First-principles data

When Ga8C (gallium carbide) [P21] is calculated with r2SCAN, the ρ is 5.60 g/cm^3, the E_compound − E_competing phases is 45 meV per atom, the cohesive energy of the solid is 3.32 eV/atom and the N(EF) is 0.18 per eV per atom.
When Sc3O4 (scandium oxide) [Cc] is calculated with r2SCAN, the ρ is 3.70 g/cm^3, the E_compound − E_competing phases is 67 meV per atom and the cohesive energy of the solid is 6.96 eV/atom.
We ran r2SCAN on Zr2TaNb2Mn6Fe2Al2 [I-4] and found that its ρ is 7.59 g/cm^3, its E_compound − E_competing phases is 71 meV per atom, its cohesive energy of the solid is 4.70 eV/atom and its N(EF) is 0.72 per eV per atom.
When Mo3Ge2 (molybdenum germanide) [P-1] is calculated with r2SCAN, the ρ is 9.52 g/cm^3, the E_compound − E_competing phases is 86 meV per atom, the cohesive energy of the solid is 5.00 eV/atom and the N(EF) is 0.53 per eV per atom.
When Sc2SbS5 [C2] is calculated with r2SCAN+rVV10, the ρ is 3.34 g/cm^3, the E_compound − E_competing phases is 48 meV per atom and the cohesive energy of the solid is 4.76 eV/atom.
We ran r2SCAN on In2HfTi2Mo4S14 [P21] and found that its ρ is 3.83 g/cm^3, its E_compound − E_competing phases is 55 meV per atom, its cohesive energy of the solid is 4.78 eV/atom and its N(EF) is 0.12 per eV per atom.
We ran rev-vdW-DF2 on Pd3Al2S6 (palladium aluminum sulfide) [Im-3m] and found that its ρ is 4.09 g/cm^3 and its E_compound − E_competing phases is 104 meV per atom.
When TiMo2N4 (titanium molybdenum nitride) [Pnnm] is calculated with r2SCAN, the ρ is 6.70 g/cm^3, the E_compound − E_competing phases is -92 meV per atom, the cohesive energy of the solid is 6.05 eV/atom and the N(EF) is 0.04 per eV per atom.
We ran r2SCAN on V2O5 (vanadium oxide) [P21/c] and found that its ρ is 3.22 g/cm^3, its E_compound − E_competing phases is 15 meV per atom and its cohesive energy of the solid is 5.81 eV/atom. In experiments on V2O5 (Pmmn), the cohesive energy is 5.68 eV per atom (atomization enthalpy at 298 K, from measured heats, thermochemical cycle). In experiments on V2O5 (rhombic, Pmmn), the density is 3.357 g/cm³ (291 K).
We ran r2SCAN on Lu4O5 (lutetium oxide) [P-3] and found that its ρ is 9.60 g/cm^3, its E_compound − E_competing phases is 87 meV per atom, its cohesive energy of the solid is 6.99 eV/atom and its N(EF) is 0.09 per eV per atom.
We ran r2SCAN on FePO4 [C2221] and found that its ρ is 2.69 g/cm^3, its E_compound − E_competing phases is 21 meV per atom and its cohesive energy of the solid is 5.33 eV/atom. When FePO4 (α, P3121) is measured, the density is 3.05 g/cm³ (298 K, average of five determinations, crystal structure).
When YCoC [P42/mmc] is calculated with r2SCAN, the ρ is 5.79 g/cm^3, the E_compound − E_competing phases is -43 meV per atom, the cohesive energy of the solid is 5.86 eV/atom and the N(EF) is 0.24 per eV per atom.
When CoMnTa2Te4 (cobalt manganese tantalum telluride) [Pmn21] is calculated with r2SCAN+rVV10, the ρ is 8.72 g/cm^3, the E_compound − E_competing phases is 111 meV per atom, the cohesive energy of the solid is 4.72 eV/atom and the N(EF) is 0.31 per eV per atom.
We ran r2SCAN+rVV10 on Bi4As2S3 [C2/m] and found that its ρ is 7.30 g/cm^3, its E_compound − E_competing phases is 46 meV per atom and its cohesive energy of the solid is 3.06 eV/atom.
When CoSiTe4 [P2/m] is calculated with r2SCAN+rVV10, the ρ is 6.62 g/cm^3, the E_compound − E_competing phases is 221 meV per atom, the cohesive energy of the solid is 3.25 eV/atom and the N(EF) is 0.31 per eV per atom.
When Sc3MoN5 (scandium molybdenum nitride) [Pnma] is calculated with r2SCAN, the ρ is 4.24 g/cm^3, the E_compound − E_competing phases is 155 meV per atom and the cohesive energy of the solid is 6.08 eV/atom.
When CaBi2TeSe3 [Pnma] is calculated with r2SCAN, the ρ is 6.44 g/cm^3, the E_compound − E_competing phases is 96 meV per atom and the cohesive energy of the solid is 3.20 eV/atom.
When SnSi5 (tin silicide) [P2/m] is calculated with r2SCAN, the ρ is 3.18 g/cm^3, the cohesive energy of the solid is 4.38 eV/atom and the N(EF) is 0.072 per eV per atom.
When SrCuSb2O5 [P-31m] is calculated with r2SCAN, the ρ is 5.48 g/cm^3, the E_compound − E_competing phases is 156 meV per atom, the cohesive energy of the solid is 4.44 eV/atom and the N(EF) is 0.11 per eV per atom.
We ran r2SCAN+rVV10 on In4BiSb3 (indium bismuth antimonide) [P2/m] and found that its ρ is 6.11 g/cm^3, its E_compound − E_competing phases is 44 meV per atom and its cohesive energy of the solid is 2.81 eV/atom.
We ran r2SCAN on NaLiTi3(CN2)3N2 [Cm] and found that its ρ is 3.06 g/cm^3, its E_compound − E_competing phases is 252 meV per atom, its cohesive energy of the solid is 5.57 eV/atom and its N(EF) is 0.27 per eV per atom.
We ran r2SCAN on the Ca-Ni-Pd compound CaNiPd6 [Fm-3m] and found that its ρ is 9.95 g/cm^3 and its cohesive energy of the solid is 4.13 eV/atom.
When AlGeTe [R-3m] is calculated with r2SCAN+rVV10, the ρ is 4.47 g/cm^3, the E_compound − E_competing phases is -36 meV per atom and the cohesive energy of the solid is 3.77 eV/atom.
We ran r2SCAN+rVV10 on YCF7 [P21] and found that its ρ is 3.30 g/cm^3, its E_compound − E_competing phases is 64 meV per atom and its cohesive energy of the solid is 5.11 eV/atom.
We ran r2SCAN on Ru3O8 (ruthenium oxide) [P21/c] and found that its ρ is 6.10 g/cm^3, its E_compound − E_competing phases is 49 meV per atom, its cohesive energy of the solid is 4.72 eV/atom and its N(EF) is 0.29 per eV per atom.
We ran r2SCAN on Sr3BiO5 (strontium bismuth oxide) [Cc] and found that its ρ is 5.85 g/cm^3, its E_compound − E_competing phases is 55 meV per atom and its cohesive energy of the solid is 4.82 eV/atom.
We ran r2SCAN on Gd2NbO5 (gadolinium niobium oxide) [P2/c] and found that its ρ is 6.96 g/cm^3, its E_compound − E_competing phases is 185 meV per atom and its cohesive energy of the solid is 6.85 eV/atom.
When Co2NbTe6 (cobalt niobium telluride) [C2/m] is calculated with r2SCAN+rVV10, the ρ is 7.16 g/cm^3, the E_compound − E_competing phases is 51 meV per atom, the cohesive energy of the solid is 3.79 eV/atom and the N(EF) is 0.19 per eV per atom.
We ran r2SCAN+rVV10 on TiCu3P2 [C2/m] and found that its ρ is 6.06 g/cm^3, its E_compound − E_competing phases is 27 meV per atom, its cohesive energy of the solid is 4.55 eV/atom and its N(EF) is 0.23 per eV per atom.
When LiGaO2 (lithium gallium oxide) [Pna21] is calculated with r2SCAN, the ρ is 4.21 g/cm^3, the E_compound − E_competing phases is -87 meV per atom and the cohesive energy of the solid is 4.74 eV/atom. In experiments on it, the density is 4.175 g/cm³ (orthorhombic).
When TaNb2Te5 [C2/m] is calculated with r2SCAN+rVV10, the ρ is 7.85 g/cm^3, the E_compound − E_competing phases is 22 meV per atom, the cohesive energy of the solid is 4.79 eV/atom and the N(EF) is 0.44 per eV per atom.
We ran r2SCAN+U on MnFeO3 (manganese iron oxide) [C2/m] and found that its ρ is 4.67 g/cm^3 and its E_compound − E_competing phases is 59 meV per atom. As measured, MnFeO3 (bixbyite, Ia-3) has a density of 4.945 g/cm³.